With r2SCAN, we obtain for Co4Ni4N (space group #139) (uniaxial [001] strain of +2.4%) a N(E) within ~0.2 eV of E_F of 0.865 states/eV per atom, a spin polarisation of the electronic states near the Fermi level of -74.34 % and a highest spin magnetic moment among all atomic sites of 1.728 μB.
With PET-OMat-S (machine-learned potential), we obtain for NaSbTe2 (space group R3m) an isotropic shear modulus μ (Hill approximation) of 11.64 GPa, a Hill-averaged Young's modulus of 30.90 GPa, an elastic stiffness constant C11 of 52.39 GPa, an elastic stiffness constant C12 of 20.14 GPa, an elastic stiffness constant C13 of 17.34 GPa and an elastic stiffness constant C33 of 53.13 GPa.